Simulation summary

Compound & Case & Functional & Remark & Result \\
\hline
Si$_{4}$O$_{5}$N$_{2}$/Si(001) & Si atom (bonded to 3 Si at 2.35 to 2.45 Å; 2.4 Å from the defect's centre; 3.3 Å into the Si from the interface) at a Si vacancy (charge -1; spin moment 1 μB; 1.8 Å into the Si from the interface) in a stack & r2SCAN ΔSCF on HSE06 geometries & atoms' shifts narrowly missed their lab check; one small model of the interface; the mean of any spin-split line; the frozen core made Si's shifts 12% too large in test molecules & Si 2p core-level shift relative to the mean binding energy inside defect-free Si -0.88 eV \\
SiOCN glass (H atomic fraction 11%, model stoichiometry Si$_{40}$O$_{40}$N$_{18}$C$_{10}$H$_{14}$) & reaction Si-C + H2O → Si-OH + H-C of one molecule with one Si-C bond, at one 1.98 Å bond picked for a low transition state and for a low product, with the attacked Si bonded to 2 O, 1 N and 1 C, and the leaving C to 2 H and 2 Si at angles of 97°, 109° and 140° to the bond, in the product & r2SCAN+rVV10 & the glass is a bond-switching model & Bader charge on the attacked Si atom 3.23 e; QTAIM charge of the leaving C atom -0.80 e; Bader charge of the oxygen from the molecule -1.47 e; net atomic charge of the transferred H from Bader analysis 0.04 e \\
BaZrO$_{3}$ (perovskite) & (110) film at -2% biaxial strain, space group Imma, pseudocubic axes a ≤ b, single domain at 0 K and fixed strain & r2SCAN+rVV10 with PBEsol's Born charges and ε∞ & not checked against measurements & mean static relative permittivity 39.3; static k value in the film thickness direction 43.3; static k-value in the a direction 42.7; static ε$_{r}$ along b 42.6; c-axis static dielectric constant 32.6 \\
transition state for diffusion of O into the Si-terminated C54-TiSi2(111) surface & axes a < b < c, the most weakly bound atom of an adsorbed layer of 4.4 O atoms/nm² (3 per cell), with the others left on the surface, between its most stable site up to 2.15 Å deep and that 2.15 to 4.3 Å deep & rev-vdW-DF2 & the clean surface is partly reconstructed & magnitude of the largest host-atom displacement from all O in the simulation cell 1.09 Å; lattice distortion energy of the host per cell, induced by all O atoms together 2.55 eV \\